B in an interstitial position in Si was studied in r2SCAN meta-GGA (remark: may be far off, from a poor partition), where its Q_Bader(B), q = -1 equals -2.08 e.

Within r2SCAN+rVV10, B substituting for P in In4AsP3 in P-43m (ordered phase of the alloy) (remark: this charge state isn't settled) is found to have a Q_Bader(B), q = 0 of -0.73 e.